Simulation summary

We ran PBE on the (010) facet of Pt₂LaGeSi [Pmm2] (film 15.1 angstroms in thickness) and found that its E_vac − E_F is 3.83 eV.

When the (112̄0) facet of TaP [P6̄m2] (film 11.5 angstroms in thickness) is calculated with LDA, the E_vac − E_F is 4.44 eV.

We ran PBEsol on the (100) facet of FeMnGe₂ [P2₁] (film 13.9 angstroms in thickness) and found that its E_vac − E_F is 4.32 eV.

When the (112̄0) facet of Nb₄C₃ [R3m] (film 7.8 angstroms in thickness) is calculated with PBEsol, the E_vac − E_F is 3.78 eV.

We ran PBE on the (101̄0) facet of AlInN₂ [R3̄m] (film 5.4 angstroms in thickness) (remark: doubtful) and found that its E_vac − E_F is 4.22 eV.

We ran PBEsol on the (101̄0) facet of CuMn [R3̄m] (film 4.9 angstroms in thickness) (remark: doubtful) and found that its E_vac − E_F is 4.65 eV.

We ran PBEsol on the (001) surface of TiMoAl4 [C2/m] (6.0 Å film) and found that its E_vac − E_F is 4.24 eV.

We ran PBEsol on an isolated sheet of HfSeTe [P3m1] (1L nanosheet) and found that its E_vac − E_F is 4.84 eV.

When a sheet of MoReS4 is calculated with LDA, the E_vac − E_F is 4.73 eV.

When the (001) facet of rock salt NbC (film 13.4 angstroms in thickness) is calculated with RPBE, the E_vac − E_F is 3.55 eV. As measured, NbC (Fm-3m) has a work function of 3.8 eV.

When the (001) facet of MnFe₂ [I4/mmm] (film 5.3 angstroms in thickness) is calculated with r2SCAN (remark: doubtful), the E_vac − E_F is 4.86 eV.

We ran PBEsol on the (100) facet of MoWO₄ [Cmmm] (film 10.5 angstroms in thickness) and found that its E_vac − E_F is 5.11 eV.

When the (112̄0) facet of O3-type CrNaS₂ (film 3.5 angstroms in thickness) is calculated with PBE, the E_vac − E_F is 3.72 eV.

We ran PBE on the (101̄0) facet of AlZr₂N MAX phase (film 14.1 angstroms in thickness) and found that its E_vac − E_F is 3.78 eV.

When the (100) facet of Ti₂Hf [C2/m] (film 21.2 angstroms in thickness) is calculated with LDA, the E_vac − E_F is 3.14 eV.

When the (100) facet of CdCoAs [P4/nmm] (film 6.0 angstroms in thickness) is calculated with PBEsol, the E_vac − E_F is 4.54 eV.

We ran PBE on the (010) surface of VW [Cmmm] (8.8 Å film) and found that its E_vac − E_F is 4.78 eV.

We ran LDA on the (11-20) surface of CaMn2PAs [P3m1] (3.7 Å film) and found that its E_vac − E_F is 4.04 eV.

We ran PBEsol on the (112̄0) facet of 1H-AlCaSi (film 4.2 angstroms in thickness) and found that its E_vac − E_F is 3.82 eV.

We ran r2SCAN on a sheet of NbWTe4 [Cm] (1 layer) and found that its E_vac − E_F is 5.02 eV.

When the (101) facet of C16 CuAl₂ (film 3.8 angstroms in thickness) is calculated with PBEsol, the E_vac − E_F is 4.27 eV.

When the (110) facet of AlW₂Si₃ [P4mm] (film 9.1 angstroms in thickness) is calculated with PBE, the E_vac − E_F is 4.30 eV.

When the (112̄0) facet of NbTaN [P3m1] (film 7.7 angstroms in thickness) is calculated with r2SCAN+SOC, the E_vac − E_F is 3.62 eV.

When an isolated sheet of 1T-TiSe₂ [P3̄m1] (5L) is calculated with optB88-vdW, the E_vac − E_F is 5.52 eV.